Computed values

When O-precovered Ir(111) (3.9 O per nm²) with adsorbed CCHCHC (1.03 nm² of surface per periodic cell) is calculated with rev-vdW-DF2, the shortest C–Ir bond length between adsorbate and surface is 2.00 Å, the length of the longest C-C bond within the adsorbed species is 1.48 Å and the C–H bond length in the adsorbate is 1.09 Å.